Computed values

r2SCAN meta-GGA predicts that Mg3SeS2 (space group P-3m1) has a mean atomic volume of 18.6 A^3/atom.
Boltzmann equation in r2SCAN+rVV10 gives monoclinic Ga₂AlTe₃ (space group C2/m) a Wigner coherence term as a fraction of the total lattice thermal conductivity at 300 K (r2SCAN, Boltzmann transport) of 0.87 % and a mean ratio of phonon line width to phonon frequency at 300 K (DFT-BTE, r2SCAN) of 0.87 %.
r2SCAN meta-GGA gives a (001)-oriented perovskite ScCrO₃ surface an E_surf of 1.93 J/m^2.
r2SCAN meta-GGA gives the (011) surface of La3HgO (space group Imma) an E_surf of 0.96 J/m^2.
r2SCAN+rVV10 predicts that a (110)-oriented cubic Er₃Au₃Sb₄ surface (space group I4̄3d) (remark: 4f levels left out) has an E_vac − E_VBM of 4.67 eV.
r2SCAN meta-GGA predicts that monoclinic Hf₄Zn₂O (space group C2/m) has a crystallographic density D_x of 12.21 g cm⁻³, a signed distance to the hull of all other phases (positive above) of 39 meV/atom, an atomisation energy per atom of 5.45 eV atom⁻¹ and a DOS(E_F) of 0.63 per eV per atom.
Boltzmann equation in PET-OMat, on a structure that the potential relaxed and DFT didn't predicts that alpha-MnMoO₄ (temperature: 300) has a mean ratio of phonon linewidth to phonon frequency at 300 K from the Boltzmann equation with MLIP force constants of 7.26 %, a wave-like tunneling fraction of κ_L at 300 K from the Boltzmann transport equation with a machine learning potential of 34.68 %, a 4ph share of the total scattering rate of heat-carrying phonons at 300 K (phonon BTE with an ML potential) of 26.7 % and a phonon mean-free-path at a normalised accumulated thermal conductivity of 0.5 at 300 K (Peierls–Boltzmann equation, ML interatomic potential) of 8.6 nm.
r2SCAN meta-GGA predicts that monoclinic Y₃SnSe₂ (space group C2/c) has a rigidity modulus of 44 GPa and an E of 109 GPa.